Calculated properties

| formula | space group | theory | result |
|---|---|---|---|
| orthorhombic In3SbTe2 | Immm | PBEsol + SOC | ρ (I ∥ a) at 300 K 16 μΩ cm; ρb(300 K) 14 μΩ cm; ρ (I ∥ c) at 300 K 18 μΩ cm |
| tetragonal PtBaSi3 | I4mm | PBEsol + SOC | ρ (I ∥ a) at 300 K 22 μΩ cm; ρ (I ∥ c) at 300 K 34 μΩ cm |